DFT results

wurtzite aluminium nitride, C–Zn defect pair (C_{N}–Zn_{Al}), charge -1, spin 1/2, about C3v symmetry, nucleus: C with 3 Al at 1.91 Å and 1 Zn at 2.12 Å, part of the defect and with the most spin by DD-PBE0 on HSE06 geometries → isotropic ¹³C hyperfine coupling a 22.6 MHz, axial ¹³C hyperfine coupling b (A∥ = a + 2b) 52.2 MHz, net spin on the atom (in its Voronoi cell) 0.595 electrons
isolated Cr adatom on Au(111) at an A step (square microfacet) by transition-state theory on RPBE with r2SCAN+rVV10's prefactor (remark: the same calculation in r2SCAN+rVV10 missed its lab check on barriers) → rate per path of hopping along the step's foot (25 °C) 160000 s⁻¹, rate per path of hopping along the step's foot (100 °C) 5.1e+06 s⁻¹, rate per path of hopping along the step's foot (250 °C) 2.6e+08 s⁻¹, rate per path of hopping along the step's foot (400 °C) 2.3e+09 s⁻¹
titanium-doped 3C-SiC (F-43m) with [Ti_Si] = 7.6×10²⁰ cm⁻³ (1.56% of that sublattice), neutral dopants in a periodic supercell, undoped r2SCAN lattice parameters, without SOC by LAK on r2SCAN geometries (remark: not checked against measurements) → number of free carriers per dopant in the host's bands 0.00
the reaction Ru(Me-amd)2(CO)2* → Ru(Me-amd)(CO)2* + Me-amd* on Ru(0001) precovered with 12.6 Si per nm², 1.59 nm² cell, Me-amd: N,N'-dimethylacetamidinate by harmonic transition-state theory on optB88-vdW//rev-vdW-DF2 (remark: the same calculation in rev-vdW-DF2 missed its lab check on clean surfaces' barriers; the surface itself rearranges; an adsorbed state may be short-lived; the layer has a lower arrangement that the search missed; the search may have missed a lower arrangement of the layer; the path may rise further; only an estimate, as no saddle converged; may be too fast, as any rise to the separated fragments isn't counted) → log10 of the forward rate constant in s⁻¹ (200 °C) 12.4, log10 of the forward rate constant in s⁻¹ (300 °C) 12.4, log10 of the forward rate constant in s⁻¹ (400 °C) 12.5
reaction AlH3(N(CH3)3)* → AlH2(N(CH3)3)* + H* on Al-terminated Al3Ti(110) precovered with 7.1 CH3 per nm², 1.4 nm² surface supercell by rev-vdW-DF2 (remark: this method missed its lab check on clean surfaces' barriers; an adsorbed state may be short-lived; the layer has a lower arrangement that the search missed; the layer rearranges into a higher form than its reference, and a lower one may exist; the search may have missed a lower arrangement of the layer; the layer is metastable) → activation barrier from the adsorbed reactant 0.28 eV
Ir (Fm-3m), Mn-Mn pair (Mn on Ir's site), 108-site supercell, 3.82 Å apart, on lattice sites 3.85 Å apart, sharing 4 host neighbours, parallel moments by DFT-r2SCAN → change in the relaxation volume on pairing 0.0 Å³, largest displacement of a host atom 0.01 Å, Bader charge of Mn 0.99 e, shortest Mn-Ir distance 2.71 Å, displacement of Mn off the lattice site 0.01 Å
interstitial W in amorphous Zr2Al2O7, q = 0, cell-to-cell mean by PBEsol on r2SCAN geometries (remark: not checked against measurements; a learned potential made the glass; an electronic state is unsure; a lower path may be missing) → barrier to migrate 10 Å from its lowest site 3.53 eV
amorphous InGaZnO_x (In/Ga/Zn molar ratio 2/3/1), O atom (bonded to 1 In, 1 Ga and 1 Zn; 3.99 Å from the defect) at an O vacancy (charge +2; the missing O was bonded to 2 In and 1 Ga; nearest metals In at 1.7 Å, Ga at 2.1 Å, In at 2.5 Å, Ga at 2.8 Å and Zn at 3.0 Å) by DFT-r2SCAN (remark: such values missed their lab check; a learned potential made the glass; includes a lasting rearrangement of the glass) → quadrupole coupling C_Q of ¹⁷O -5.17 MHz, field-gradient asymmetry η 0.88
amorphous indium zinc oxide with an atomic In:Zn ratio of 5:1, Zn atom (neighbours O at 1.95, 1.97, 2.01 and 2.02 Å; nearest metal Zn at 3.01 Å; 2.14 Å from the defect) at an O vacancy (charge +2; the missing O was bonded to 1 In and 2 Zn; nearest metals Zn at 2.0 Å, Zn at 2.1 Å, In at 2.3 Å, Zn at 3.2 Å and In at 3.6 Å) by LAK on r2SCAN geometries (remark: such values missed their lab check; a learned potential made the glass) → quadrupole coupling C_Q of ⁶⁷Zn 33.9 MHz, field-gradient asymmetry η 0.44
slab of Si(111) whose top-layer atoms are each capped with one H, etch step Br2(g) → Br (on a further Si) + Br (on a further Si), with the surface's Si-Si parted, and Si-H formed (the first reaction of Br2 near the Ge-Si back bond of (*Si)GeBr3), 1.15 nm² supercell by RPBE//r2SCAN+rVV10 (remark: not checked against measurements) → adsorption energy before reaction (negative if bound) 0.12 eV, reaction energy (from the separated reactants to the product) 0.83 eV
gas-phase reaction Ir(OH)3F3 + H2O → Ir(OH)4F2 + HF by transition-state theory with Eckart tunneling on ωB97M-V//ωB97X-D3(BJ) (remark: this method missed its lab check on rates; strong spin-orbit coupling is left out) → log10 of the reaction probability per collision (100 °C, high-pressure limit) -22.9, log10 of the reaction probability per collision (200 °C, high-pressure limit) -18.9, log10 of the reaction probability per collision (300 °C, high-pressure limit) -16.3, log10 of the reaction probability per collision (400 °C, high-pressure limit) -14.4
amorphous InGaZnO_x (In/Ga/Zn molar ratio 2/1/1), O atom (bonded to 2 In, 1 Ga and 1 Zn; 3.39 Å from the defect) at an O vacancy with one H 2.3 Å away (charge -1; as H on metal; the missing O was bonded to 1 In and 2 Ga; the metals nearest to the vacant site are Ga at 1.7 Å, In at 1.7 Å, Ga at 2.2 Å, Zn at 3.2 Å and In at 3.2 Å) by DFT-r2SCAN (remark: not checked against measurements; a learned potential made the glass; it may ionize in a larger cell; metals trap two of the electrons, and in HSE06 such forms are almost never as stable as charge +1; without the cell's charged background, about 0.2 eV higher per unit of positive charge; with the core hole its sign may differ) → initial-state O 1s binding-energy shift (relative to its element's mean in the defect-free film) -0.27 eV, initial-state O 1s binding-energy shift (relative to the same atom without the defect) -0.17 eV
alpha-cristobalite SiO2 (101) surface carrying 4.9 × 10¹⁴ single silanols/cm², band of the bend of CH bonded to two C and Hf (the 2nd highest in wavenumber of 5 such; 2 modes per cell) at the reacting site after the step O-Hf(C5H5)2Cl* + H2O → O-Hf(C5H5)2(OH)* + HCl (earlier: HfCp2Cl2 binds at O-H and loses Cl as HCl), 1.6 nm² supercell by r2SCAN+rVV10 (remark: not checked against measurements; the product may have lower forms) → infrared intensity (per cell, field normal to the surface) 0.0 km/mol
the reaction CoH(PF3)4* + H* → Co(PF3)4* + H2* on Si-terminated CoSi2(111) precovered with 8.1 H per nm², 1.49 nm² cell by rev-vdW-DF2 (remark: this method missed its lab check on clean surfaces' barriers; the layer has a lower arrangement that the search missed; the clean surface's cell may differ in width; the clean surface's value is doubtful; further bonds break past the saddle) → energy of the transition state less that on the clean surface, both relative to the gas -0.61 eV
the third transition state in the aqueous cleavage of the Si-C bond of SiF3-CH3 (a cluster model of a low-k organosilicate) by water, 6 further explicit waters, in pure water, associative path; at this point: Si-C breaks and H transfer by ωB97M-V/SMD//B3LYP-D4 → Si-C Wiberg bond order (bond to the leaving group) 0.42, intrinsic atomic orbital charge on the central Si 1.99 e, intrinsic atomic orbital charge on the leaving C -0.87 e
aqueous species Au(C2O4)2⁻, square planar, singlet, ligand bound by 4 carboxyl O; ligand, in any protonation state: oxalate by ωB97M-V/SMD//B3LYP-D4 with 12 explicit outer waters → total intrinsic atomic orbital charge on the outer waters -0.17 e
(0001)-oriented α-Al2O3 with a hydroxylated surface (15.3 bridging OH sites/nm²), band of the Al-O stretch of OH bonded to two Al (mixed with the Al-O stretch of OH bonded to two Al and Ru; one mode per cell) at the reacting site after the step O-H* + Ru(EtCp)2 → O-Ru(EtCp)* + EtCpH, 1.4 nm² supercell by DFT-PBEsol (remark: not checked against measurements; the product may have lower forms; less sure, as it couples to atoms that were held; rough, from few k-points) → infrared intensity (per cell, summed over both in-plane directions) 4.8 km/mol
wurtzite-phase AlN (0001) layer between two grounded Ru (0001) contacts, 8 cation planes thick, hcp Ru strained to fit the film, abrupt single-domain model, with 1/3 N removed for each outermost cation at its top interface by RPBE on r2SCAN+rVV10 geometries (remark: not checked against measurements; a band edge may be pinned at the Fermi level; such voltages were far off in lab checks, mostly with the wrong sign) → built-in voltage (top electron barrier minus bottom, at zero displacement field) -1.59 V
cubic Al3GaP4 (P-43m, no. 215), W on the Al site (W_{Al}), ordered phase of the alloy by DFT-r2SCAN → Bader charge of the W atom (defect charge +2) 1.25 e, Bader charge of the W atom (defect charge +1) 1.17 e, Bader charge of the W atom (defect charge 0) 1.03 e
a-Al2O3/a-InGa3Zn2O8 stack, Al atom (bonded to 4 O at 1.73 to 1.80 Å; 3.3 Å from the defect's centre; 2.2 Å into the amorphous Al2O3 from the interface) at an O vacancy (charge 0; 1.2 Å into the amorphous Al2O3 from the interface) in a stack by HSE06 ΔSCF (remark: atoms' shifts narrowly missed their lab check; one small model of the interface; includes a wider rearrangement of the stack; atoms move off their sites; the frozen core made Al's shifts 12% off in test molecules) → core-level Al 2p binding-energy shift (relative to the mean line inside the amorphous Al2O3 without the defect) -0.32 eV
amorphous InGaZnO_x (In/Ga/Zn molar ratio 5/1/6), O atom (bonded to 1 Ga and 3 Zn; 2.97 Å from the defect) at an O vacancy (charge +2; the missing O was bonded to 2 In and 1 Ga; nearest metals Ga at 1.8 Å, In at 2.4 Å, In at 2.6 Å, Zn at 3.2 Å and In at 3.5 Å) by HSE06 on r2SCAN geometries (remark: such values missed their lab check; a learned potential made the glass; the sign means little, as η is near 1) → quadrupole coupling C_Q of ¹⁷O -2.77 MHz
gaseous Mn(CO)(NCMe), name: (acetonitrile)(carbonyl)manganese by ωB97M-V//ωB97X-D3(BJ) (remark: not checked against measurements; spin-contaminated) → adiabatic electron affinity 0.75 eV
the second transition state in the aqueous cleavage of the Si-N bond of SiF2-NH in the ring SiF2NH(SiH2NH)3 (a cluster model of silicon nitride) by water, 3 further explicit waters, in pure water, associative path; at this point: H transfer by ωB97M-V/SMD//B3LYP-D4 → Si-N Wiberg bond order (bond to the leaving group) 0.76, intrinsic atomic orbital charge on the central Si 1.87 e, intrinsic atomic orbital charge on the leaving N -1.18 e
beta-trisilicon tetranitride, P–O defect pair (P_{Si}–O_{i}), charge 0, Cs symmetry, local vibrational mode: the 3rd highest of 3, mostly of atoms other than the defect's P and O, in a phonon gap by HSE06 at r2SCAN's lattice (remark: its lab check passed, but had no case like this) → harmonic wavenumber 800 cm-1